Simulation summary

Within r2SCAN, Mg1 Ru2 Zn1 (space group No. 139) is found to have a net moment of 0.73 μB per atom.
Within r2SCAN, Bi1 K3 Te3 (space group No. 198) is found to have a net moment of 0.00 μB per atom.
Within HSE06, Bi1 Cs8 O12 Pb6 Tl1 (space group No. 146) is found to have a net moment of 0.00 μB per atom.
Within r2SCAN, Ca3 Mo1 N3 (space group No. 176) is found to have a net moment of 0.13 μB per atom.
Within r²SCAN+rVV10, K1 S2 Sb1 (space group No. 9) is found to have a net moment of 0.00 μB per atom.
Within r2SCAN, Na6MgCl8 (space group Fm-3m) is found to have a net moment of 0.00 μB per atom.
Within r²SCAN+U, O4 Sb1 V1 (space group No. 109) is found to have a net moment of 0.33 μB per atom.
Cs2AgNbTe4 (space group P-1) was studied in r²SCAN+rVV10, where its net moment equals 0.00 μB per atom.
RaPb (space group Cmcm) was studied in r2SCAN, where its net moment equals 0.00 μB per atom.
Nb1 Si1 Ta1 Te4 (space group No. 4) was studied in r²SCAN+rVV10, where its net moment equals 0.00 μB per atom.
AgAl3Sb2Te2 (space group P-4m2) was studied in r²SCAN+rVV10, where its net moment equals 0.00 μB per atom.
Ag1 K3 Mo4 O12 (space group No. 229) was studied in r2SCAN, where its net moment equals 0.00 μB per atom.
Y5Zn2Bi (space group I4/mcm) was studied in r2SCAN (remark: the magnetic order is undecided), where its net moment equals 0.04 μB per atom.
Li1 N3 (space group No. 205) was studied in r2SCAN, where its net moment equals 0.00 μB per atom.
Fe2Sn3Sb (space group Fmm2) was studied in r2SCAN, where its net moment equals 0.79 μB per atom.
B3 Be2 C2 N7 (space group No. 8) was studied in rev-vdW-DF2, where its net moment equals 0.00 μB per atom.
Within r2SCAN, Cd1 Na4 P2 (space group No. 9) is found to have a net moment of 0.00 μB per atom.
LiYAlB6 (space group Pmma) was studied in r2SCAN, where its net moment equals 0.00 μB per atom.
Within r2SCAN, B1 Ga1 Ge2 O12 Si2 Tl2 (space group No. 15) is found to have a net moment of 0.00 μB per atom.
Within r2SCAN, Cu1 In8 Mo2 (space group No. 123) is found to have a net moment of 0.00 μB per atom.
Ca1 Ga4 O7 (space group No. 15) was studied in r²SCANh, where its net moment equals 0.00 μB per atom.
In1 Rh2 Y1 (space group No. 225) was studied in r2SCAN, where its net moment equals 0.00 μB per atom.
CrB-type NbB was studied in r2SCAN, where its net moment equals 0.00 μB per atom.
ScTc (space group Pm-3m) was studied in r2SCAN (remark: the magnetic order is undecided), where its net moment equals 0.00 μB per atom.
Within r2SCAN, Ga2 O6 Rh1 Sc1 (space group No. 11) is found to have a net moment of 0.00 μB per atom.
O6 Ru1 Ti2 (space group No. 136) was studied in r²SCAN+U, where its net moment equals 0.00 μB per atom.
Within r2SCAN, O9 Ta2 V4 (space group No. 165) is found to have a net moment of 0.00 μB per atom.
Within PBEsol, Mg5 Pd1 Yb1 (space group No. 63) is found to have a net moment of 0.00 μB per atom.
In1 Pd2 Ti2 (space group No. 127) was studied in r2SCAN (remark: the magnetic order is undecided), where its net moment equals 0.09 μB per atom.
Within r2SCAN, N4 P2 Pb1 (space group No. 173) is found to have a net moment of 0.00 μB per atom.
Within r2SCAN, Al2 Hf4 Nb1 Ta1 (space group No. 38) is found to have a net moment of 0.00 μB per atom.
Within r²SCAN+rVV10, Cd2AuGaTe4 (space group I-4) is found to have a net moment of 0.00 μB per atom.